Computed values

Ga_Si near the SiO2/Al0.25Ga0.75N polar-face interfaces, 1.2 Å into the amorphous SiO2 from interface 2, the N face, (000-1), of Al0.25Ga0.75N against SiO2, at a site bonded to 1 N + 3 O by DFT-HSE06 (remark: one site in one model; a metastable level; includes a wider rearrangement of the stack; involves a charge at which the stack's own anions bond to each other; this method missed its lab check) → thermodynamic charge-state transition energy (+1/0) from the valence band top of Al0.25Ga0.75N 2.23 eV, E_C − E_t (+1/0, Al0.25Ga0.75N) 1.49 eV, +1/0 trap level above the valence band edge of amorphous SiO2 3.09 eV, thermodynamic transition level (+1/0), energy below the conduction band minimum of amorphous SiO2 4.39 eV
an N vacancy with added F near the interface of Al2O3 on Al0.25Ga0.75N(0001), 1.5 Å into the Al0.25Ga0.75N from interface 1, the Ga face, (0001), of Al0.25Ga0.75N against Al2O3 by DFT-HSE06 (remark: one site in one model; a metastable level; this method missed its lab check) → thermodynamic charge-state transition energy (+2/+1) from the valence band top of Al0.25Ga0.75N 2.82 eV, thermodynamic charge-state transition energy (+1/0) from the valence band top of Al0.25Ga0.75N 2.16 eV
dangling bond on an N atom bonded to two Si, near Si3N4/polar-Al0.25Ga0.75N interfaces, 4.6 Å into the amorphous Si3N4 from interface 2, the N face, (000-1), of Al0.25Ga0.75N against Si3N4 by DFT-HSE06 (remark: one site in one model; this method missed its lab check) → thermodynamic charge-state transition energy (0/-1) from the valence band top of Al0.25Ga0.75N 1.59 eV